First-principles data

compound & symmetry & method & result \\
\hline
Sr$_{3}$Ga$_{4}$ & Cmcm & r2SCAN & ρλ along the worst axis 70.0 ×10⁻¹⁶ Ω m² \\
VNiAl & Cmcm & r2SCAN & ρλ along the worst axis 16.3 ×10⁻¹⁶ Ω m² \\
Zr$_{2}$Nb$_{4}$Al$_{3}$C$_{3}$ & C2/c & r2SCAN & ρλ along the worst axis 41.4 ×10⁻¹⁶ Ω m² \\
Fe$_{3}$Zn & Cmmm & r2SCAN & ρλ along the worst axis 81.7 ×10⁻¹⁶ Ω m² \\
Hg3GaBr & C2 & r2SCAN+rVV10 & ρλ along the worst axis 71.8 ×10⁻¹⁶ Ω m² \\
Hf$_{2}$FeNi$_{9}$ & P4/mmm & r2SCAN & ρλ along the worst axis 53.4 ×10⁻¹⁶ Ω m²; degree of spin polarization of the current 17 % \\
B2 C1 La1 Ni1 Rh1 & No. 119 & r2SCAN & ρλ along the worst axis 25.0 ×10⁻¹⁶ Ω m² \\
YSc$_{2}$Ir$_{9}$ & R-3m & r2SCAN & ρλ along the worst axis 13.7 ×10⁻¹⁶ Ω m² \\